Ca2Ag5Zn5 (space group Pmmm), neutral Ca vacancy (next to 6 Ag and 12 Zn), 24-atom cell by LDA => mean density of states in a window of roughly ±0.4 eV centred on EF 0.421 states/eV per atom
Nb3Cu (space group P4/nmm), V_Nb[0] defect (next to 5 Cu and 4 Nb), 32-atom cell by PBEsol => mean density of states in a window of roughly ±0.4 eV centred on EF 0.948 states/eV per atom
LaPt3Sn (space group P4mm), V_La[0] defect, 30-atom cell by mBEEF => mean density of states in a window of roughly ±0.4 eV centred on EF 0.400 states/eV per atom
V2WRh (space group P4/mmm), Ru_Rh defect, 1 in 8 by AM05 => mean density of states in a window of roughly ±0.4 eV centred on EF 1.059 states/eV per atom
D024 TiPt3, Au_Pt defect (site 1 of 2), 8.33% Au by r2SCAN+SOC => mean density of states in a window of roughly ±0.4 eV centred on EF 0.554 states/eV per atom
Co3PdNi4 (space group Pmm2), Au_Co defect (next to 6 Co, 2 Ni and 4 Pd), 1 in 12 by PBEsol => mean density of states in a window of roughly ±0.4 eV centred on EF 1.194 states/eV per atom, spin polarization near the Fermi level -64.72 %, total spin moment per cell 30.21 μB, largest on-site spin moment 1.804 μB
ScNiPt3Au (space group R3m) by r2SCAN+rVV10 => mean density of states in a window of roughly ±0.4 eV centred on EF 0.633 states/eV per atom
SrInBi2 (space group P4/mmm), neutral Bi vacancy, 32-atom cell by WC => mean density of states in a window of roughly ±0.4 eV centred on EF 0.475 states/eV per atom
LaPtPdIn (space group P-6m2) by r2SCAN+rVV10 => mean density of states in a window of roughly ±0.4 eV centred on EF 0.458 states/eV per atom
Ru5Ni6Co (space group Immm) by r2SCAN => mean density of states in a window of roughly ±0.4 eV centred on EF 1.186 states/eV per atom, spin polarization near the Fermi level -10.39 %, largest on-site spin moment 2.107 μB
TaNb2WP4 (space group Pmm2), Ti substituting for Nb (site 2 of 2), 1 in 8 by HISS => mean density of states in a window of roughly ±0.4 eV centred on EF 0.260 states/eV per atom
Ni2GaO4 (space group I41/amd), Ge substituting for Ga, 1 in 4 by HSE06 => mean density of states in a window of roughly ±0.4 eV centred on EF 0.181 states/eV per atom, spin polarization near the Fermi level 100 %, total spin moment per cell 13 μB, largest on-site spin moment 1.550 μB
Ba2Ag2NiO2Se2 (space group I4/mmm), Sb_Se defect, 1 in 8 by HSE06 => mean density of states in a window of roughly ±0.4 eV centred on EF 0.092 states/eV per atom, spin polarization near the Fermi level -0.55 %, largest on-site spin moment 1.719 μB
Ta4CoP (space group P4/mcc), As_P defect, 1 in 4 by BEEF-vdW => mean density of states in a window of roughly ±0.4 eV centred on EF 0.738 states/eV per atom
YPtAg2 (space group I4/mmm), neutral Ag vacancy, 36-atom cell by r2SCAN+D3(BJ)-ATM+SOC => mean density of states in a window of roughly ±0.4 eV centred on EF 0.304 states/eV per atom
Zr3GeSi (space group C2/m) by PBEsol => mean density of states in a window of roughly ±0.4 eV centred on EF 0.698 states/eV per atom